NaCl-type indium(II) selenide, Na-on-In substitution (Na_In), 1/16 substitution | LDA | electronic density of states near the Fermi level (within about 0.4 eV): 0.414 states/eV per atom
GaAs (P42/mnm) | HSE06 | theoretical bandgap energy: 1.32 eV [observed: GaAs (zincblende, F-43m): band gap 1.4 eV]
(001)-oriented Y2Mg surface (Cmcm, no. 63), t_film = 13.5 Å | r2SCAN | workfunction: 3.44 eV
(010)-oriented CrU2N3 surface (Immm, no. 71), t_film = 5.5 Å | PBEsol (remark: doubtful) | workfunction: 2.74 eV
AgNi8Y3 (Cm, no. 8), neutral vacant Y site (Vac_Y) (next to 1 Ag, 12 Ni and 3 Y), periodic cell with 36 atoms | LDA | electronic density of states near the Fermi level (within about 0.4 eV): 0.960 states/eV per atom
PbAt2 (P6_3mc, no. 186), sheet, 2-layer | mBEEF | EA: 3.98 eV
ZrCaAs2O8 (C2/m, no. 12) | BEEF-vdW | m_e*: 0.85 m_0
TaHfB4 (P6/mmm, no. 191), neutral antisite Ta on the Hf sublattice (Ta_Hf), periodic cell with 54 atoms | PBEsol | electronic density of states near the Fermi level (within about 0.4 eV): 0.238 states/eV per atom
Mo2P3 (Amm2, no. 38) | r2SCAN+D3(BJ)-ATM | electronic density of states near the Fermi level (within about 0.4 eV): 0.204 states/eV per atom
Zr4C2SbAs (P-6m2, no. 187), neutral O interstitial (O_i), 32-site supercell, all Δμ = 0 relative to the elemental phases | SevenNet-0 (machine-learned potential) | E_form: -1.78 eV
AlGa3Pt4Ca2 (P-4m2, no. 115), neutral vacant Ca site (Vac_Ca), 30-site supercell, all Δμ = 0 relative to the elemental phases | r2SCAN+SOC (remark: doubtful: it includes the strain energy of another functional's geometry) | E_form: 3.42 eV
SrI2 (R-3m) | HISS | m_e*: 0.62 m_0